Relaxed structures from a DFT study of these cases:
- Al on Ga's site with added F near the interface of amorphous Al2O3 on amorphous InGaZnO4
- Al on Ga's site near the interface of amorphous Al2O3 on amorphous InGaZnO4

They can include metastable forms and reference structures, such as a clean host or a free molecule. Learned potentials proposed many of the starting structures, and made any amorphous part.

A periodic cell (Al53FGa19In20O158Zn20, charge +1), relaxed in r2SCAN:
271
Lattice="11 0 0 0 11 0 0 0 25.6374" pbc="T T T"
Ga 8.303 3.732 0.31
O 7.597 9.471 0.256
O 0.287 9.911 0.267
In 2.594 3.951 0.494
Zn 6.924 0.235 0.653
Zn 3.558 0.524 0.673
O 5.727 7.181 0.665
Ga 5.718 5.298 1.081
O 8.999 5.311 1.069
In 10.971 6.136 1.145
In 3.604 7.51 1.091
O 1.412 7.707 1.138
In 9.432 9.078 1.094
O 5.879 3.222 1.18
O 3.864 5.38 1.34
O 3.111 2.196 1.623
O 9.085 2.644 1.611
Zn 10.988 2.886 1.637
O 3.38 9.795 1.598
O 0.431 0.969 1.766
Zn 1.504 9.63 1.836
O 0.944 4.462 2.172
O 5.851 0.271 2.339
Ga 5.842 2.095 2.566
O 9.691 7.514 2.566
O 8.859 10.548 2.564
O 6.446 5.557 2.873
Zn 8.494 5.778 2.919
Ga 10.43 0.298 3.138
O 4.375 7.702 3.104
Ga 2.896 2.013 3.415
Zn 8.889 2.83 3.517
O 0.457 9.709 3.501
In 4.374 9.882 3.465
O 1.127 6.716 3.722
O 7.184 2.067 3.838
O 4.642 2.686 3.879
Ga 1.369 4.863 3.942
Zn 5.034 4.695 3.966
Ga 10.803 7.963 3.989
O 3 0.355 4.149
O 9.385 4.527 4.221
In 7.491 10.92 4.217
Zn 2.946 7.122 4.287
In 6.131 7.332 4.293
O 1.69 2.984 4.358
O 10.116 1.436 4.546
O 6.114 9.398 4.481
O 3.246 5.183 4.558
Zn 1.692 10.175 4.974
O 8.013 6.92 5.053
O 3.045 8.828 5.159
Ga 5.77 2.405 5.481
O 6.208 4.216 5.544
Zn 0.115 2.895 5.632
O 8.801 10.082 5.681
O 0.841 4.851 5.835
O 10.796 8.145 5.806
In 8.362 4.991 5.936
O 6.699 0.935 5.993
O 5.149 6.792 6.121
In 2.778 3.994 6.289
O 4.138 2.324 6.532
In 9.856 0.496 6.731
Zn 0.396 6.478 6.71
In 8.778 8.215 6.688
O 0.938 10.728 6.687
In 4.014 8.281 6.935
Zn 2.696 0.887 7.022
O 9.754 2.591 7.08
O 1.504 2.521 7.164
O 4.316 10.399 7.246
Zn 5.754 5.328 7.294
O 9.531 6.242 7.342
O 1.897 7.537 7.587
Ga 0.881 9.132 7.676
In 6.496 10.788 7.667
O 7.519 4.468 7.78
O 7.065 8.757 7.847
O 3.974 4.501 8.006
O 8.451 0.405 8.374
O 10.213 8.903 8.443
Ga 4.353 2.601 8.454
In 8.086 2.57 8.511
O 6.061 1.941 8.585
In 0.302 2.997 8.821
O 3.259 1.124 9.021
Zn 8.726 5.486 8.979
O 4.319 8.384 9.07
O 2.025 9.688 9.135
Ga 3.857 10.25 9.076
O 5.87 5.952 9.304
O 10.906 1.047 9.463
O 9.518 3.813 9.649
Zn 2.289 7.684 9.614
In 6.389 7.921 9.652
Ga 4.291 5.186 9.778
O 5.605 10.738 9.835
O 1.725 4.008 9.977
Zn 1.536 0.305 10.137
O 8.439 7.021 10.146
Ga 10.056 8.008 10.063
O 4.458 3.367 10.314
In 9.276 0.197 10.424
O 0.554 7.013 10.428
Zn 5.941 1.699 10.604
O 7.894 1.785 10.638
O 3.365 6.446 10.781
O 6.243 9.794 10.771
Ga 2.822 3.007 11.191
O 9.494 9.335 11.265
O 2.083 1.426 11.611
In 1.128 5.35 11.622
F 1.029 9.96 11.575
In 9.118 3.053 11.713
Zn 7.872 6.475 11.977
Al 4.166 7.475 12.042
O 3.586 9.168 12.008
O 5.956 7.472 12.133
O 5.099 1.303 12.274
O 10.929 3.7 12.27
O 8.031 4.676 12.41
Zn 5.066 10.387 12.427
O 9.999 1.07 12.547
O 2.759 4.245 12.51
Ga 0.839 1.275 12.949
Ga 9.806 9.019 13.072
Ga 2.068 9.355 13.124
O 8.37 7.813 13.316
O 3.565 6.895 13.527
O 0.515 8.293 13.456
O 0.486 5.656 13.636
Ga 5.817 2.171 13.684
O 7.681 2.283 13.748
Zn 4.037 4.928 13.693
Ga 6.636 8.237 13.808
O 5.752 3.997 13.918
O 6.206 10.038 14.006
O 1.494 10.884 13.967
Al 0.026 4.023 14.092
Al 7.681 4.147 14.061
O 0.869 2.479 14.3
O 9.514 10.035 14.563
In 9.239 1.15 14.747
Al 0.594 7.007 14.681
O 9.38 3.799 14.826
O 2.985 9.116 14.906
O 7.437 5.625 15.064
O 5.273 1.448 15.33
Al 3.609 7.45 15.308
O 5.692 7.562 15.299
O 4.088 5.658 15.614
Al 6.139 10.898 15.585
O 1.94 6.733 15.719
O 10.168 7.258 15.66
Al 1.957 10.396 15.653
O 3.032 3.386 15.79
Al 5.809 5.687 15.905
Al 1.357 2.478 16.045
O 0.628 4.248 16.038
Al 9.794 9.018 16.02
Al 8.606 6.518 16.116
O 7.763 0.322 16.155
Al 2.397 5.028 16.158
O 2.238 0.985 16.302
O 8.143 8.297 16.342
O 10.499 1.866 16.445
Al 4.556 2.743 16.417
O 0.443 9.653 16.365
Al 9.794 3.564 16.671
O 5.774 4.043 16.762
O 5.484 9.761 16.761
Al 6.478 8.234 16.944
O 8.08 2.771 17.24
O 8.906 5.124 17.202
O 3.918 7.678 17.306
O 6.665 6.393 17.397
O 2.701 10.13 17.628
Al 7.87 1.109 17.747
Al 7.284 4.268 17.652
O 4.269 1.927 17.93
O 2.465 5.197 17.909
Al 4.173 9.312 17.863
O 1.507 2.574 18.044
Al 2.602 1.044 18.136
Al 0.95 9.562 18.075
Al 2.72 6.87 18.361
O 10.296 3.498 18.507
O 6.463 0.516 18.643
Al 10.862 1.772 18.643
O 1.354 7.934 18.576
O 10.175 9.084 18.587
O 9.305 0.778 18.726
Al 1.119 4.28 18.698
O 6.716 8.51 18.716
O 0.87 0.194 18.822
O 0.091 5.731 18.924
Al 9.433 5.036 19.238
Al 7.188 6.796 19.161
O 8.922 6.829 19.338
Al 10.68 7.43 19.296
O 7.463 4.713 19.351
Al 5.098 1.502 19.474
O 4.529 9.341 19.642
Al 9.46 10.29 19.668
Al 6.362 9.969 19.808
O 3.317 0.865 19.878
O 3.451 6.727 19.966
O 0.435 1.909 20.441
O 1.869 4.22 20.376
O 5.942 6.38 20.357
O 5.974 2.791 20.455
O 7.975 10.175 20.523
Al 0.965 0.191 20.716
Al 6.148 4.613 20.799
Al 4.832 7.753 20.756
O 5.55 0.347 20.885
O 2.05 9.746 20.858
O 9.759 4.701 20.963
O 0.092 7.47 21.026
Al 3.739 10.46 20.957
Al 2.942 5.459 21.078
O 10.43 10.377 21.094
Al 1.288 2.969 21.5
O 6.191 8.771 21.464
O 4.377 4.566 21.646
Al 6.594 1.649 21.818
Al 0.051 5.771 21.83
Al 1.655 8.164 21.787
O 3.608 8.243 22.021
Al 7.586 9.601 22.148
O 1.819 6.272 22.172
O 8.262 2.328 22.253
O 7.185 4.846 22.311
Al 8.865 4.176 22.405
O 0.996 0.481 22.532
O 2.696 2.446 22.516
O 0.429 3.958 22.649
O 3.86 10.919 22.768
Al 4.146 3.361 22.924
Al 10.604 10.241 22.88
O 6.986 0.094 23.012
O 9.06 9.07 23
O 5.612 2.387 23.131
O 9.794 5.927 23.12
Al 2.466 0.844 23.317
O 0.769 8.864 23.29
O 5.031 6.438 23.613
Al 4.156 7.91 23.645
Al 6.586 5.758 23.716
Al 5.348 10.825 23.741
Al 9.29 7.458 23.778
Al 8.705 1.704 23.872
O 10.002 0.519 24.201
O 9.313 3.523 24.212
O 7.589 7.163 24.203
Al 0.099 3.926 24.341
O 5.378 9.122 24.263
O 4.075 3.481 24.692
O 2.844 8.054 24.781
O 2.145 0.519 24.977
Al 5.722 2.644 25.022
Al 1.059 8.399 25.023
O 6.705 4.603 25.1
O 5.197 0.808 25.228
O 7.504 1.938 25.182
O 1.017 5.138 25.21
O 10.279 7.667 25.247
Al 6.579 8.222 25.214
O 0.583 2.567 25.356
Al 0.444 0.738 25.521

A periodic cell (Al53FGa19In20O158Zn20, charge +1), relaxed in r2SCAN:
271
Lattice="11 0 0 0 11 0 0 0 25.6374" pbc="T T T"
O 7.579 9.474 0.24
O 0.272 9.914 0.246
Ga 8.294 3.747 0.305
In 2.572 3.935 0.492
O 5.693 7.172 0.64
Zn 6.933 0.244 0.676
Zn 3.553 0.517 0.676
Ga 5.686 5.289 1.081
O 8.97 5.327 1.065
In 10.952 6.143 1.137
In 3.574 7.505 1.089
O 1.394 7.719 1.107
In 9.416 9.079 1.07
O 5.861 3.224 1.173
O 3.832 5.373 1.338
O 3.11 2.179 1.635
O 9.085 2.648 1.588
Zn 10.985 2.878 1.646
O 3.342 9.804 1.619
O 0.413 0.96 1.752
Zn 1.464 9.623 1.84
O 0.942 4.466 2.122
O 5.819 0.273 2.349
O 9.66 7.524 2.538
O 8.807 10.575 2.504
Ga 5.785 2.105 2.565
O 6.385 5.551 2.868
Zn 8.438 5.811 2.915
Ga 10.383 0.293 3.106
O 4.325 7.693 3.098
Ga 2.847 2.002 3.43
Zn 8.831 2.854 3.482
O 0.407 9.711 3.501
In 4.3 9.882 3.498
O 1.115 6.733 3.615
O 7.144 2.08 3.819
O 4.591 2.696 3.878
Ga 1.366 4.867 3.891
Zn 4.966 4.703 3.975
Ga 10.772 7.937 3.974
O 2.948 0.368 4.231
O 9.294 4.54 4.201
In 7.401 10.924 4.152
O 1.61 2.983 4.286
Zn 2.889 7.126 4.28
In 6.057 7.323 4.296
O 10.083 1.448 4.503
O 6.05 9.389 4.487
O 3.202 5.197 4.628
O 7.951 6.924 4.999
Zn 1.61 10.147 5.014
O 3.004 8.837 5.133
Ga 5.688 2.439 5.48
O 6.162 4.24 5.54
Zn 0.066 2.971 5.574
O 8.754 10.105 5.59
O 0.722 4.902 5.67
O 10.725 8.103 5.781
O 6.539 0.903 5.92
In 8.307 5.003 5.934
O 5.112 6.829 6.174
In 2.619 4.143 6.439
In 9.812 0.574 6.567
O 4.078 2.42 6.559
In 8.708 8.25 6.606
O 0.877 10.757 6.726
Zn 0.3 6.467 6.777
In 3.936 8.317 6.938
Zn 2.697 0.951 6.955
O 9.68 2.661 7
O 1.444 2.527 7.134
Zn 5.707 5.333 7.296
O 4.19 10.42 7.311
O 9.366 6.329 7.351
O 1.875 7.732 7.616
In 6.407 10.824 7.63
O 7.452 4.468 7.785
O 7.021 8.813 7.822
Ga 0.854 9.271 7.854
O 3.972 4.533 8.083
O 8.428 0.422 8.227
F 0.983 5.181 8.17
Ga 4.362 2.624 8.461
In 8.1 2.589 8.492
O 6.067 1.918 8.56
O 10.169 8.996 8.56
In 0.297 3.216 8.78
Zn 8.634 5.522 8.989
O 3.257 1.164 9.056
O 4.252 8.383 9.103
Ga 3.783 10.247 9.166
O 5.899 5.957 9.382
O 1.927 9.785 9.385
O 10.836 1.24 9.529
Zn 2.286 7.609 9.596
In 6.36 7.939 9.601
O 9.455 3.854 9.655
O 5.585 10.722 9.846
Ga 4.34 5.15 9.864
Zn 1.527 0.602 10.012
In 9.268 0.046 10.146
O 1.809 3.795 10.137
Ga 10.096 7.961 10.115
O 8.43 7.082 10.19
O 4.559 3.325 10.345
O 0.601 7 10.506
Zn 6.007 1.685 10.591
O 7.963 1.662 10.611
O 3.36 6.398 10.839
O 6.283 9.783 10.754
Ga 2.957 2.862 11.271
O 9.839 9.42 11.293
In 1.237 5.275 11.612
O 2.173 1.271 11.69
In 9.179 2.947 11.689
O 3.597 9.232 11.923
Zn 7.854 6.421 11.98
Al 4.132 7.484 12.062
O 5.898 7.417 12.236
O 5.148 1.314 12.277
O 10.919 3.735 12.285
O 8.057 4.615 12.383
Zn 5.089 10.397 12.404
O 2.895 4.177 12.525
O 10.092 1.064 12.706
Ga 0.92 1.211 13.03
Ga 9.866 9.03 13.112
O 8.383 7.856 13.234
O 0.592 8.293 13.424
Ga 2.344 9.107 13.355
O 3.271 7.275 13.544
Ga 5.928 2.101 13.702
O 0.695 5.601 13.67
O 7.772 2.253 13.753
Ga 6.659 8.243 13.803
O 1.576 10.736 13.92
O 5.828 3.918 13.977
Al 7.742 4.126 14.05
Zn 3.974 4.469 13.953
O 6.224 10.046 14.003
Al 0.074 4.009 14.076
O 0.998 2.502 14.3
O 9.551 9.984 14.628
Al 0.673 6.997 14.653
In 9.289 1.095 14.759
O 9.436 3.849 14.834
O 7.469 5.632 15.032
O 3.156 9.222 15.109
O 5.312 1.428 15.349
O 5.723 7.572 15.308
Al 3.64 7.495 15.376
O 4.105 5.702 15.483
O 10.219 7.242 15.604
Al 6.168 10.873 15.601
Al 1.99 10.431 15.681
O 3.117 3.434 15.75
O 1.959 6.796 15.802
Al 5.838 5.707 15.868
Al 1.378 2.498 16.063
O 0.686 4.254 16.067
Al 8.666 6.497 16.069
Al 9.855 8.984 16.085
O 7.789 0.317 16.164
Al 2.396 5.07 16.166
O 2.281 1.018 16.297
O 10.532 1.881 16.422
Al 4.613 2.731 16.432
O 8.197 8.251 16.36
O 0.508 9.652 16.379
Al 9.802 3.566 16.669
O 5.774 4.074 16.753
O 5.537 9.742 16.785
Al 6.53 8.216 16.962
O 8.081 2.79 17.227
O 8.929 5.134 17.193
O 3.955 7.665 17.331
O 6.666 6.373 17.4
Al 7.29 4.305 17.642
Al 7.88 1.125 17.746
O 2.742 10.168 17.676
O 4.289 1.945 17.943
O 2.518 5.196 17.912
Al 4.204 9.313 17.864
O 1.536 2.584 18.042
Al 0.999 9.575 18.095
Al 2.631 1.055 18.157
Al 2.741 6.873 18.38
O 10.313 3.499 18.496
O 10.188 9.086 18.54
O 6.476 0.525 18.64
O 1.381 7.945 18.593
O 9.322 0.787 18.713
Al 10.879 1.782 18.657
Al 1.145 4.29 18.691
O 6.754 8.5 18.727
O 0.882 0.21 18.819
O 0.112 5.739 18.887
Al 9.454 5.04 19.233
Al 7.209 6.782 19.171
O 7.483 4.722 19.346
O 8.946 6.83 19.339
Al 10.698 7.43 19.287
Al 5.119 1.505 19.487
O 4.554 9.339 19.641
Al 9.472 10.29 19.649
Al 6.38 9.965 19.81
O 3.338 0.878 19.891
O 3.465 6.729 19.983
O 0.446 1.918 20.44
O 1.871 4.234 20.375
O 5.954 6.377 20.358
O 5.994 2.793 20.456
O 7.993 10.184 20.517
Al 0.977 0.198 20.718
Al 6.156 4.612 20.804
Al 4.852 7.752 20.768
O 2.059 9.754 20.839
O 5.569 0.345 20.885
O 9.782 4.701 20.952
O 0.11 7.468 21.012
Al 3.753 10.455 20.962
Al 2.952 5.462 21.092
O 10.446 10.369 21.073
Al 1.29 2.982 21.503
O 6.212 8.772 21.459
O 4.383 4.554 21.641
Al 6.606 1.652 21.826
Al 0.062 5.777 21.836
Al 1.666 8.174 21.781
O 3.618 8.273 22.013
Al 7.596 9.613 22.146
O 1.831 6.283 22.178
O 8.271 2.335 22.251
O 7.193 4.849 22.307
Al 8.877 4.191 22.402
O 1 0.482 22.524
O 2.693 2.45 22.512
O 0.431 3.97 22.649
O 3.867 10.932 22.765
Al 4.146 3.358 22.926
Al 10.607 10.245 22.87
O 6.991 0.099 23.011
O 9.067 9.075 22.99
O 5.612 2.386 23.13
O 9.779 5.936 23.096
Al 2.468 0.847 23.316
O 0.774 8.872 23.273
O 5.028 6.446 23.563
Al 4.153 7.919 23.64
Al 6.577 5.76 23.71
Al 5.352 10.833 23.747
Al 9.276 7.46 23.769
Al 8.707 1.717 23.875
O 10.004 0.529 24.185
O 9.315 3.533 24.208
O 7.578 7.167 24.196
Al 0.1 3.927 24.343
O 5.374 9.127 24.253
O 4.065 3.477 24.69
O 2.841 8.061 24.768
O 2.144 0.514 24.972
Al 5.718 2.645 25.024
Al 1.052 8.403 25.008
O 6.686 4.603 25.09
O 5.197 0.809 25.234
O 7.501 1.945 25.178
O 1.005 5.153 25.192
O 10.269 7.67 25.226
Al 6.563 8.221 25.211
O 0.595 2.57 25.35
Al 0.442 0.739 25.514

A periodic cell (Al53FGa19In20O158Zn20, charge -1), relaxed in r2SCAN:
271
Lattice="11 0 0 0 11 0 0 0 25.6374" pbc="T T T"
O 7.58 9.47 0.216
O 0.293 9.907 0.228
Ga 8.301 3.746 0.305
In 2.568 3.943 0.475
O 5.718 7.17 0.65
Zn 6.944 0.242 0.671
Zn 3.561 0.537 0.685
In 9.42 9.084 1.047
Ga 5.693 5.284 1.075
O 8.963 5.323 1.092
In 3.586 7.503 1.067
O 1.396 7.708 1.124
O 5.839 3.214 1.165
In 10.946 6.138 1.177
O 3.837 5.378 1.288
O 3.075 2.207 1.627
O 9.086 2.657 1.595
Zn 10.989 2.884 1.634
O 3.35 9.789 1.564
O 0.403 0.961 1.73
Zn 1.475 9.629 1.839
O 0.924 4.464 2.176
O 5.805 0.272 2.322
O 9.645 7.535 2.529
O 8.8 10.588 2.455
Ga 5.803 2.101 2.567
O 6.394 5.533 2.857
Zn 8.446 5.804 2.961
Ga 10.373 0.29 3.085
O 4.314 7.679 3.069
Ga 2.838 2.028 3.424
Zn 8.853 2.865 3.501
O 0.402 9.716 3.487
In 4.283 9.87 3.458
O 1.054 6.72 3.685
O 7.177 2.046 3.792
O 4.596 2.664 3.878
Zn 4.994 4.68 3.986
Ga 1.333 4.877 3.964
Ga 10.727 7.973 3.976
O 2.889 0.345 4.087
In 7.389 10.904 4.136
O 9.348 4.535 4.255
Zn 2.879 7.116 4.255
In 6.042 7.308 4.284
O 1.63 3.006 4.359
O 6.033 9.374 4.438
O 10.109 1.459 4.476
O 3.203 5.186 4.538
O 7.937 6.887 4.985
Zn 1.616 10.193 5.027
O 2.988 8.849 5.07
Ga 5.684 2.4 5.515
O 6.182 4.191 5.507
O 8.773 10.053 5.484
Zn 0.088 2.976 5.648
O 10.645 8.112 5.769
O 6.568 0.874 5.929
O 0.836 4.918 5.876
In 8.252 4.975 5.959
O 5.069 6.811 6.114
In 2.766 4.028 6.353
In 9.776 0.545 6.488
O 4.108 2.306 6.571
In 8.673 8.231 6.626
O 0.831 10.746 6.711
Zn 0.295 6.537 6.763
In 3.906 8.32 6.886
O 9.674 2.638 6.997
Zn 2.693 0.939 7.123
O 1.443 2.526 7.157
O 4.132 10.418 7.285
Zn 5.612 5.418 7.435
O 9.396 6.271 7.359
O 1.795 7.723 7.503
In 6.341 10.81 7.67
O 7.383 4.444 7.793
O 7.01 8.794 7.797
Ga 0.816 9.283 7.888
O 3.958 4.503 7.972
O 8.418 0.406 8.124
In 8.057 2.55 8.498
Ga 4.39 2.741 8.549
O 6.052 1.883 8.631
O 10.12 9.029 8.603
In 0.217 3.059 8.797
Zn 8.507 5.524 9.007
O 4.207 8.333 8.992
O 3.304 1.193 9.112
Ga 3.859 10.226 9.191
O 5.875 6.085 9.328
O 1.958 9.787 9.319
O 10.924 1.111 9.509
Zn 2.345 7.561 9.476
O 9.394 3.803 9.622
In 6.295 8.114 9.687
O 5.669 10.397 9.804
O 1.675 3.906 9.972
O 0.589 6.819 10.001
In 9.36 10.866 9.952
Zn 1.618 0.517 10.12
O 8.306 7.113 10.139
Ga 10.071 7.817 10.175
O 4.529 3.438 10.365
Zn 6.104 1.266 10.544
Ga 4.712 5.3 10.508
O 8.064 1.46 10.57
O 3.216 6.506 10.825
Ga 2.852 3.018 11.145
O 9.844 9.349 11.276
In 1.195 5.419 11.543
O 2.158 1.414 11.696
In 9.17 2.831 11.689
O 3.363 9.303 11.824
O 5.787 8.471 11.935
Zn 8.028 6.304 12.003
F 10.101 6.796 12.024
Al 4.193 7.502 12.028
O 5.311 5.992 12.143
O 5.22 1.217 12.226
O 10.886 3.816 12.157
Zn 4.963 10.326 12.328
O 8.026 4.47 12.361
O 2.836 4.262 12.453
O 10.154 1.158 12.769
Ga 9.837 8.76 13.044
Ga 0.975 1.287 13.086
O 8.205 7.795 13.268
Ga 2.331 9.138 13.359
Zn 4.305 4.888 13.465
O 0.641 8.28 13.487
O 3.349 7.408 13.55
Ga 5.917 2.016 13.692
Ga 6.571 8.414 13.724
O 7.78 2.177 13.8
O 0.851 5.523 13.757
Al 0.025 4.01 13.904
O 1.558 10.781 13.944
O 5.837 3.811 14.037
O 6.185 10.18 14.048
Al 7.718 4.05 14.051
O 1.01 2.618 14.327
O 9.523 9.885 14.492
In 9.303 1.003 14.749
Al 0.724 6.956 14.665
O 9.475 3.912 14.808
O 7.444 5.563 15.039
O 3.125 9.256 15.157
O 5.728 7.609 15.255
O 5.308 1.436 15.387
O 4.119 5.694 15.369
Al 3.67 7.525 15.358
O 10.208 7.197 15.52
Al 1.933 10.436 15.689
Al 6.171 10.91 15.652
Al 5.819 5.69 15.845
O 1.998 6.807 15.833
O 3.06 3.4 15.852
Al 8.658 6.458 16.017
Al 9.835 8.944 15.954
Al 1.381 2.529 16.098
Al 2.474 5.06 16.114
O 7.829 0.259 16.2
O 2.219 1.005 16.328
O 10.51 1.873 16.375
Al 4.589 2.754 16.417
O 0.691 4.259 16.393
O 8.224 8.215 16.371
O 0.433 9.657 16.395
Al 9.829 3.569 16.648
O 5.735 4.095 16.793
O 5.543 9.752 16.81
Al 6.537 8.219 16.935
O 8.063 2.783 17.189
O 8.916 5.13 17.19
O 3.987 7.674 17.317
O 6.642 6.391 17.379
Al 7.284 4.295 17.616
Al 7.909 1.129 17.745
O 2.708 10.161 17.716
Al 4.187 9.324 17.847
O 4.285 1.92 17.934
O 2.597 5.211 17.889
O 1.513 2.533 18.118
Al 0.952 9.568 18.114
Al 2.618 1.046 18.165
Al 2.747 6.884 18.332
O 10.26 3.47 18.517
Al 1.118 4.318 18.484
O 6.496 0.534 18.644
O 1.376 7.936 18.58
O 10.197 9.076 18.641
Al 10.882 1.792 18.736
O 6.771 8.506 18.719
O 9.322 0.801 18.754
O 0.09 5.74 18.848
O 0.849 0.188 18.878
Al 7.206 6.783 19.14
Al 9.45 5.022 19.218
O 7.464 4.708 19.329
Al 10.687 7.418 19.289
O 8.933 6.808 19.367
Al 5.117 1.501 19.47
O 4.562 9.346 19.633
Al 9.48 10.3 19.681
Al 6.39 9.969 19.786
O 3.337 0.874 19.904
O 3.462 6.761 19.956
O 1.835 4.265 20.303
O 5.953 6.38 20.342
O 0.424 1.895 20.513
O 5.985 2.789 20.454
O 7.988 10.189 20.53
Al 4.851 7.758 20.74
Al 0.968 0.179 20.757
Al 6.154 4.613 20.769
O 5.572 0.342 20.882
O 2.062 9.74 20.863
O 9.78 4.686 20.951
Al 2.94 5.461 21.017
O 0.116 7.442 21.015
Al 3.756 10.452 20.956
O 10.428 10.372 21.124
Al 1.31 3.026 21.45
O 6.21 8.763 21.468
O 4.371 4.562 21.607
Al 6.596 1.647 21.813
Al 0.078 5.754 21.818
Al 1.672 8.149 21.774
O 3.63 8.259 22.011
Al 7.592 9.606 22.145
O 8.263 2.327 22.247
O 1.854 6.269 22.16
O 7.186 4.844 22.292
Al 8.866 4.178 22.383
O 2.694 2.449 22.478
O 1.011 0.427 22.573
O 0.47 3.984 22.644
O 3.874 10.93 22.767
Al 4.143 3.367 22.896
Al 10.609 10.221 22.899
O 6.989 0.094 23.019
O 9.056 9.063 23.009
O 5.613 2.398 23.12
O 9.8 5.92 23.1
Al 2.48 0.859 23.313
O 0.76 8.823 23.28
O 5.029 6.422 23.598
Al 4.154 7.895 23.63
Al 6.583 5.744 23.703
Al 5.352 10.815 23.747
Al 9.289 7.444 23.765
Al 8.701 1.709 23.869
O 9.994 0.522 24.201
O 9.314 3.53 24.195
O 7.587 7.145 24.192
Al 0.096 3.944 24.327
O 5.367 9.109 24.255
O 4.055 3.471 24.666
O 2.837 8.032 24.759
O 2.162 0.551 24.977
Al 5.712 2.642 25.011
Al 1.053 8.376 25.013
O 6.695 4.59 25.087
O 5.198 0.807 25.224
O 7.502 1.945 25.178
O 0.988 5.156 25.217
O 10.266 7.655 25.237
Al 6.57 8.207 25.199
O 0.585 2.581 25.337
Al 0.45 0.744 25.5
